Calculated properties

formula; symmetry; system; theory; result
Cd3BeTe4; P-4m2, No. 115; -; DFT-r2SCAN; total magnetic moment per atom 0.00 μB per atom
CdBeAl2Se5; P1, No. 1; neutral missing Cd atom, Cd-rich limit; r²SCAN+rVV10; E_f 3.38 eV
Y6TeO12; R-3, No. 148; -; DFT-r2SCAN; computed energy band gap 3.69 eV
Ge: germanium with 1 B, 1 Sn and 2 H added, and 3 Ge removed, in charge state −1, structure a1c7ab; -; -; PBEsol; energy relative to the initial configuration -1.17 eV
0.95 µm layer of doped (1 × 10¹⁵/cm³) GeSi; -; -; DFT-PBEsol; excess energy over the binary phases 14.4 meV/atom
Ba2PdO2Cl2; I4/mmm; (001) surface; r²SCAN+rVV10; E_vac − E_F 5.75 eV
TbNiAl; P-62m, No. 189; -; DFT-r2SCAN; ΔE_f -0.61 eV/atom
LaPtSi2; Cmcm, No. 63; -; DFT-r2SCAN; cell volume per atom 19.7 Å^3/atom